Calculated properties

Task: estimate the HSE06-D3//r²SCAN+rVV10 result for MoCl5 adsorbed on Ge(100)-(2×1), with one OH and one H on each dimer, and every OH on the same side of the row (coverage 0.78 per nm², intact) (remark: not checked against measurements; a bond of the surface opens).
Answer: E_ads (negative for stable adsorption) -2.14 eV

Task: estimate the RPBE ΔSCF on r²SCAN+rVV10 geometries result for a surface Co atom (bonded to 7 Si, and to P of the adsorbate; 0.2 Å below the adsorbate-free surface's top heavy atom) beside intact adsorbed PCl3 on clean Si-Co-Si trilayer-terminated CoSi2(111) (coverage 0.91 × 10¹⁴ cm⁻²) (remark: its lab check passed, but had no case like this; its calibration, in a metal, may not carry over; at best metastable, as a reacted form is lower).
Answer: Co 2p3/2 BE (vs. E_F, one-point calibration to experiment) 778.77 eV

Task: estimate the r²SCAN result for Pb on Si's site at the perfect screw dislocation in Si (Fd-3m) (Burgers vector 1/2⟨110⟩, line along ⟨110⟩, core structure: glide set, reconstructed with a double period, one defect per 15.4 Å of line) (remark: this method missed its lab check).
Answer: binding energy to the dislocation (positive = attractive) at a Fermi level 0.21 eV above the VBM 0.42 eV and binding energy to the dislocation (positive = attractive) at a Fermi level 0.57 eV above the VBM 0.42 eV

Q: What does ωB97M-V/C-PCM//B3LYP-D4 give for H3PO4-mediated Ti–O bond scission in the TiO2 model cluster Ti(OH)2F-OTi(OH)3 in water (3 additional explicit water molecules, 1 M etchant, pathway in which the metal first binds the incoming group) (remark: this method missed its lab check; includes the metal's uptake of water; the metal may hold too few waters; forms with a further bridge, which can be much lower, were left out)?
A: The ΔG of the reactant complex vs. separated reactants (25 °C) is -42.9 kJ/mol, the ΔG‡(TS1) vs. separated reactants (Ti–O formation, 25 °C) is -24.6 kJ/mol, the Gibbs free energy of the first intermediate (bond intact, new non-water ligand on the metal) relative to the separated reactants at 25 °C is -67.7 kJ/mol, the TS2 free energy vs. free reactants (2 H transfers, 25 °C) is -4.5 kJ/mol, the ΔG(IM2) relative to isolated reactants (bond unbroken, new metal-bound group other than H₂O, T = 25 °C) is -48.1 kJ/mol and the ΔG(separated reactants → product complex) at 25 °C is -19.3 kJ/mol.

Q: What does HSE06 give for a phosphorus–carbon defect pair (P_Si–C_i) in 4H-silicon carbide (P6_3mc) (minimum-energy configuration at every charge state) (remark: the spin is unsure; not checked against measurements)?
A: The lowest eigenvalue of the elastic dipole tensor in charge state +1, with the Fermi level at the VBM (positive for lattice expansion) is 8.2 eV, the middle principal elastic dipole moment at charge +1, Fermi level at VBM (sign convention: positive expands the crystal) is 9.0 eV and the highest principal component of the elastic dipole tensor, P_max (charge state +1, Fermi level at the valence band maximum, positive for expansion of the host) is 28.2 eV.

Task: estimate the r²SCAN on HSE06 geometries result for a magnesium–potassium defect pair (Mg_Si–K_i) in α-quartz silica (charge 0, spin 1/2, about C1 symmetry, nucleus: Mg with 4 O at 1.82 to 2.03 Å, part of the defect, 1.88 Å from the atom with the most spin) (remark: HSE06, which gave the structure, may spread the hole too far).
Answer: ²⁵Mg quadrupolar coupling constant C_Q 21.6 MHz and spin-up minus spin-down electron count in the atom's Voronoi cell -0.007 electrons

Q: What does DD-PBE0 on HSE06 geometries give for Mo on Al's site in α-Al2O3 (R-3c) (charge +1, spin 1, about C1 symmetry, nucleus: Al with 6 O at 1.85 to 1.97 Å, 3.27 Å from the atom with the most spin)?
A: The ²⁷Al C_Q is 1.59 MHz and the spin-up minus spin-down electron count in the atom's Voronoi cell is 0.004 electrons.

Task: estimate the RPBE on r²SCAN geometries result for vacancy-mediated migration of indium in dimolybdenum carbide (Pbcn) (on the Mo site, paired with a V_Mo, axes a < c < b) (remark: not checked against measurements; activation energies built on it missed their lab check).
Answer: 3D migration barrier 3.09 eV and highest saddle-point energy for solute jumps, relative to the most stable solute–vacancy pair 0.93 eV

Task: estimate the r²SCAN result for interstitial O in zinc-blende InP (F-43m) (charge 0, C1 but nearly Cs symmetry, local vibrational mode: the 5th highest of 5 found about its light atoms, in a phonon gap) (remark: the defect has a further local mode, which wasn't calculated).
Answer: KE(defect O)/KE(mode) 0.44, mode KE fraction on one P (1.58 Å from defect O) 0.23, normalised kinetic energy distribution (KED) weight of the In atom contributing more to the mode out of 2 nearby 0.12, modal KE fraction (nearby In, lower value of 2) 0.11, fractional contribution to the kinetic energy of the mode from one indium atom located 2.06 Å from the defect oxygen 0.02 and angle of the mode eigenvector to a ⟨100⟩ axis at the defect's oxygen atom 20 deg

Task: estimate the r²SCAN on HSE06 geometries result for an aluminum–scandium defect pair (Al_Zr–Sc_Zr) in monoclinic zirconia (charge -1, spin 1/2, about C1 symmetry, nucleus: Zr with 7 O at 2.05 to 2.31 Å, 2.31 Å from the atom with the most spin) (remark: this charge is never the stable one; the isotropic part lacks core polarization; in a test radical the isotropic part was over 25% off the all-electron value).
Answer: b(⁹¹Zr) (axial hf coupling, A∥ = a + 2b) 0.61 MHz

Task: estimate the r²SCAN result for Ni3Sn4 (C2/m) (Ni3Sn4-type structure, axes b < c < a, β = 105°, in shear on (100) along [010], other stresses relaxed).
Answer: stored elastic energy under 1.4% shear deformation 0.6 meV atom⁻¹, stored elastic energy under 3.5% shear deformation 3.7 meV atom⁻¹, stored elastic energy under 7% shear deformation 14.6 meV atom⁻¹, stored elastic energy under 10.5% shear deformation 32.4 meV atom⁻¹, stored elastic energy under 14% shear deformation 56.3 meV atom⁻¹ and stored elastic energy under 17.5% shear deformation 85.3 meV atom⁻¹

Q: What does HSE06 give for Ga on Hf's site next to a vacancy of O in HfZrO4 (Pc) (polar orthorhombic phase, Hf and Zr in alternate (001) planes, charge 0, spin 1/2, on the O site with 2 Hf and 1 Zr at a mean 2.11 Å, about C1 symmetry, nucleus: Ga with 5 O at 1.99 to 2.27 Å, part of the defect and with the most spin) (remark: this charge is never the stable one; the isotropic part lacks core polarization)?
A: The A_iso(⁶⁹Ga) is 3329 MHz and the ⁶⁹Ga anisotropic hyperfine parameter b (A∥ = a + 2b) is 48.1 MHz.

Task: estimate the rev-vdW-DF2 result for the band of the skeletal bend at C bonded to Ni, O and Ru (mixed with the skeletal bend at Ni bonded to three C and three Ru; skeletal bend at Ru bonded to C, Ni and 9 Ru; the higher in wavenumber of 2 such; 2 modes per cell) at the reacting site after the step Ni(CO)4 → Ni(CO)3* + CO* on clean Ru(0001) (slab model with a cell area of 1.0 nm²) (remark: such values missed their lab check in r2SCAN+rVV10; the product may have lower forms).
Answer: intensity-weighted mean harmonic frequency 403 1/cm

Q: What does transition-state theory on r²SCAN+rVV10 give for a single Al adatom on Ag(111) under 3% of biaxial tension (remark: not checked against measurements; the prefactor is assumed, and may be tenfold off)?
A: The atomic exchange rate per path, adatom with surface atom, at 25 °C is 13000 s⁻¹, the atomic exchange rate per path, adatom with surface atom, at 100 °C is 610000 s⁻¹, the atomic exchange rate per path, adatom with surface atom, at 250 °C is 5e+07 s⁻¹ and the atomic exchange rate per path, adatom with surface atom, at 400 °C is 5.7e+08 s⁻¹.

Task: estimate the HSE06 on r²SCAN geometries result for GaSb (space group F-43m) doped with Si to 1.1×10²¹ cm⁻³ (6.25% substitution of Ga) (non-SOC calculation, ordered array of charge-neutral dopants, undoped r2SCAN+rVV10 cell parameters) (remark: not checked against measurements; the sampled k-points may miss some valleys).
Answer: Fermi energy measured from the bottom of the conduction band in the dopant-free host with as many added electrons and a uniform neutralizing background 0.612 eV

Q: What does HSE06 ΔSCF on r²SCAN+rVV10 geometries give for a surface Si atom (bonded to 3 N, and to O of the adsorbate; 0.3 Å below the adsorbate-free surface's top heavy atom; Si-N 1.69 to 1.72 Å, Si-adsorbate O 1.74 Å) beside reacted dicobalt hexacarbonyl tert-butylacetylene (split into C12H9Co2O6 (on N and Si) and H (on N)) on clean β-Si3N4(0001) surface (coverage 0.67 × 10¹⁴ cm⁻²) (remark: its lab check passed, but had no case like this; the surface is metastable, as it has a lower form; other products may be lower)?
A: The Si 2p3/2 core ionization energy (relative to the vacuum level of the surface with no adsorbate, calibrated using one experimental peak) is 107.79 eV and the Si 2p3/2 BE shift from the substrate signal is 0.97 eV.

Q: What does ωB97M-V/SMD//B3LYP-D4 give for the first TS in the In-P bond-breaking reaction of OH⁻(aq) with the InP model cluster In(OH)2(H2O)-PH2 (3 further explicit waters, etchant at 1 mol/L, hydrolysis; at this point: In-P breaks)?
A: The In-P WBO (bond to leaving group) is 0.17, the IAO atomic charge at the In centre is 1.52 e and the IAO charge q(P) of the leaving atom is -0.65 e.

Task: estimate the r²SCAN result for Co on Mg's site in MgZn3Se4 (P-43m) (an ordered alloy).
Answer: number of unpaired electrons in the +1 charge state 4, number of unpaired electrons in the 0 charge state 3, number of unpaired electrons in the -1 charge state 2, local magnetic moment on the Co atom in charge state +1, within its PAW sphere 2.62 Bohr magnetons, local magnetic moment on the Co atom in charge state 0, within its PAW sphere 2.45 Bohr magnetons and local magnetic moment on the Co atom in charge state -1, within its PAW sphere 1.86 Bohr magnetons

Task: estimate the r²SCAN result for platinum dialuminide (Fm-3m) (fluorite structure, [100] tension at a constant hydrostatic pressure of 4 GPa, other stress components relaxed, stress and strain relative to the hydrostatic state) (remark: past the first instability in r2SCAN).
Answer: ε_trans (⊥ load, ⊥ [010]) at ε_axial = +25% -8.6 %, ε_trans (⊥ load, ⊥ [010]) at ε_axial = +27.5% -9.2 %, ε_trans (⊥ load, ⊥ [010]) at ε_axial = +30% -9.7 %, ε_trans (⊥ load, ⊥ [010]) at ε_axial = +32.5% -10.2 %, ε_trans (⊥ load, ⊥ [010]) at ε_axial = +35% -10.5 % and ε_trans (⊥ load, ⊥ [010]) at ε_axial = +37.5% -11.0 %

Task: estimate the RPBE on rescaled r²SCAN geometries result for an additional F atom in a-Cu50Ta50 (ensemble average over cells, no zero-point contribution) (remark: not checked against measurements; a learned potential made the glass).
Answer: solution energy per atom at the most stable site relative to F2 gas -1.96 eV

Q: What does r²SCAN+rVV10 on rev-vdW-DF2 geometries give for an ordered monolayer of the phosphonic acid C8H19O3P (R-PO(OH)2 → RPO3H* + H*, R = octyl, H* on a surface anion) on bare RuO2(110) (5.1 molecules per nm², 2 per cell) (remark: this kind of calculation missed its lab check; r2SCAN+rVV10's magnetism here may be an artefact; such changes were mostly too negative; not every molecule is bonded to the surface; protons moved, so the layer isn't quite the equation's product; without spin, though the layer may be magnetic)?
A: The overlayer-induced change in work function ΔW is -0.56 eV.

Q: What does HSE06 on r²SCAN geometries give for an O atom (bonded to 1 In and 2 Zn at 1.91 to 2.06 Å) in amorphous In-Ga-Zn oxide (In:Ga:Zn = 1:1:2) (defect-free, quenched sample 7) (remark: such values missed their lab check; a learned potential made the glass)?
A: The C_Q (e²qQ/h) of ¹⁷O is 5.32 MHz.

Task: estimate the result of a mean-field microkinetic model on optB88-vdW//rev-vdW-DF2 (worse than guessing on published processes) for thermal ALD of Ir on Ir(100) from Ir(hfac)(CO)2, then N2H4 (doses: 10 Pa for 2 s then 100 Pa for 10 s, with 5 s purges, hfac: hexafluoroacetylacetonate) (remark: this model missed its lab check; the model has no sink for the precursor's carbon, so any that stays limits growth; no growth of Ir, with solid C favoured; that may be false, as this functional puts deposition too far uphill).
Answer: net number of Ir atoms deposited per unit area per cycle at 100 °C 0.00 atoms/nm² and net number of Ir atoms deposited per unit area per cycle at 200 °C 0.00 atoms/nm²

Task: estimate the TASK result for O_i near the o-Hf0.5Zr0.5O2(100)/a-Al2O3 interface (4.7 Å into the orthorhombic Hf0.5Zr0.5O2 from interface 2, bonded to 1 Hf + 2 Zr at charge 0, bonded to 2 Hf + 2 Zr at charge -2) (remark: one site in one model; shallow levels aren't counted; the defect moves or rebonds away from this site; its depth differs with its charge).
Answer: equilibrium defect charge state for E_F at the orthorhombic Hf0.5Zr0.5O2 VBM 0.00 e and lowest-formation-energy charge state at the CBM of orthorhombic Hf0.5Zr0.5O2 -2 e